Simulation summary

RPBE run on Cu4AlVO8 (P2/m, no. 10) finished: volume = 10.6 A^3/atom
LDA run on ScInBi2O6 (R3, no. 146) finished: volume = 13.7 A^3/atom
PBE run on Co4GeSi3 (R3, no. 146), uniaxial strain ∥ [1-100]: -1% finished: volume = 11.3 A^3/atom
PBE run on ScGaSi2O7 (C2, no. 5) finished: volume = 11.2 A^3/atom
AM05 run on Mg3CdO4 (Pm-3m, no. 221), (111) biaxial strain, ε = -0.5% finished: volume = 10.6 A^3/atom
PET-OMAD-S (machine-learned potential) run on Cd3CTe (Pmmm, no. 47) finished: volume = 22.1 A^3/atom
PBE run on PbZn3S4 (R3m, no. 160) finished: volume = 23.3 A^3/atom
PET-OMat-S (machine-learned potential) run on Au3CuSn4 (P2/m, no. 10) finished: volume = 22.8 A^3/atom
PET-OMAD-S (machine-learned potential) run on KMgLaN2 (P-4m2, no. 115), pressurized to 3 GPa finished: volume = 21.7 A^3/atom
MACE-MPA-0 (machine-learned potential) run on Ir2Co5Ni (C2/m), -1.6% uniaxial strain along [100] finished: volume = 12.0 A^3/atom
PET-OMat-S+D3(BJ) (machine-learned potential) run on HfZrSe4 (C2/m, no. 12), uniaxial strain ∥ [100]: -3% finished: volume = 23.9 A^3/atom
PBE+D3(BJ) run on CdHgSeTe (R3m, no. 160), (0001) biaxial strain, ε = +3% finished: volume = 33.4 A^3/atom